{"compound": "Hf4ZrN5", "space_group": "R-3m", "system": "-0.5% uniaxial strain along [11-20]", "method": "MACE-MPA-0 (machine-learned potential)", "E(ε) − E(0) [meV per atom]": 0.294, "longitudinal stress in uniaxial tension (+) or compression (−) [GPa]": -1.590}
{"compound": "orthorhombic TiW6", "space_group": "Fmmm", "method": "r2SCAN", "remark": "doubtful: it includes the strain energy of another functional's geometry", "formation energy [eV atom⁻¹]": 0.00}
{"compound": "monoclinic Na2O4SiZn", "space_group": "Pc", "system": "-2.4% equibiaxial strain in (001)", "method": "PBE", "remark": "doubtful", "hole eff. mass (directional harmonic avg.) [mₑ]": 2.948}
{"compound": "Ge5Si", "space_group": "I-4m2", "method": "PBE", "remark": "doubtful: the gap is so narrow that the bands may be crossed or inverted", "calculated direct band gap [eV]": 0.081}
{"compound": "defect chalcopyrite Ga2HgSe4", "system": "-1% equibiaxial strain in (001)", "method": "r2SCAN", "hole eff. mass (directional harmonic avg.) [mₑ]": 0.289, "E(ε) − E(0) [meV per atom]": 0.794, "mean biaxial stress (tension positive) [GPa]": -0.439}
{"compound": "orthorhombic Fe3Ga8Lu3", "space_group": "Immm", "method": "PBE", "net magnetization [μB/atom]": 0.43}
{"compound": "hexagonal AlCu", "space_group": "P-6m2", "system": "+0.8% equibiaxial strain in (0001)", "method": "SevenNet-l3i5 (machine-learned potential)", "lowest q = 0 optical phonon frequency ν_opt (minus sign if imaginary) [cm^-1]": 170.8}
{"compound": "B2 PtTi", "space_group": "Pm-3m", "method": "rSCAN", "average band velocity magnitude at E_F [10⁵ m/s]": 4.067}